First-principles data

Within r2SCAN, Ag₂BiSbSe₄ in I4̄m2 is found to have a solar absorptance of an opaque sample of 43 %, a daylight transmittance of a 10 nm film of 19 %, a hyperbolic bandwidth of 0.00 eV and a mean ε2 over 800–2500 nm (interband only, no Drude term) of 31.

Cm₄NiRh₃ in Pmm2 was studied in r2SCAN, where its minimum Ni–Rh interatomic distance equals 2.62 Å, its minimum Rh–Rh interatomic distance equals 2.84 Å and its minimum Cm–Rh interatomic distance equals 2.87 Å.

Zr2FeCo in P4/mmm was studied in r2SCAN, where its Im ε_inter at ħω = 0.5 eV equals 35, its Im ε_inter at ħω = 0.75 eV equals 17, its Im ε_inter at ħω = 1 eV equals 14, its Im ε_inter at ħω = 1.25 eV equals 15, its Im ε_inter at ħω = 1.5 eV equals 19 and its Im ε_inter at ħω = 2 eV equals 23.

Within r2SCAN, spinel HgCr₂Se₄ is found to have a density of states at the Fermi energy of 0.002 per eV per atom.

RaIF in P4/nmm was studied in r2SCAN+rVV10, where its G equals 17.1 GPa, its elastic modulus equals 44.1 GPa, its Poisson's ratio σ equals 0.29, its D_calc equals 6.75 g/cc, its inverse volume compressibility equals 34.4 GPa and its universal anisotropic index equals 0.62.

Within r2SCAN shifted to the HSE06 gap+SOC, Cs₂KNbPo₄ in I4̄2m is found to have a RI (long-wavelength limit) of 2.60, an ion-clamped dielectric constant of 6.76, a 589 nm refractive index of 2.70, a zero-frequency electronic birefringence Δn(0) of 0.041, a Δn at 589 nm of 0.257 and a threshold energy for direct absorption of 1 per micrometer of 1.12 eV.

Cs₃NpPu₂Se₆ in C2/m was studied in HSE06, where its calculated Eg (direct) equals 1.91 eV.

Na₃IrH₆ in Pnma was studied in r2SCAN, where its effective mass of electrons equals 0.64 m_e.

ZnAs₂O₄ in P4₂/mbc was studied in r2SCAN, where its O 2p orbital occupancy per atom equals 5.1 and its occupied O 2p band center relative to the valence band maximum equals -3.53 eV.

ordered Hf₀.₅Zr₀.₅Fe in P4/mmm was studied in r2SCAN, where its ε1 at 633 nm equals 4.0 and its imaginary part of the dielectric function at 633 nm equals 23.

Sc₄Bi₂AsTe in P2/m was studied in r2SCAN+rVV10 (remark: metallic, and in good metals electrons carry most of the heat), where its Pugh's ratio B/G equals 1.65, its longitudinal sound velocity equals 4.43 km/s, its transverse sound velocity equals 2.57 km/s, its Debye velocity equals 2.85 km/s, its TD equals 291 K and its κph,min equals 0.63 W/m·K.

Within r2SCAN, V8Mo4Cr in C2/m is found to have a ħω_p of 4.60 eV, an RMS Fermi velocity of 3.27 ×10⁵ m/s, a product of resistivity and mean free path of 8.66 ×10⁻¹⁶ Ω m², a lowest free-carrier plasma energy of 4.26 eV, a Drude plasma energy (maximum over directions) of 4.98 eV and an electrical resistivity times electron mean free path (ρ·λ) for transport along the best axis of 7.52 ×10⁻¹⁶ Ω m².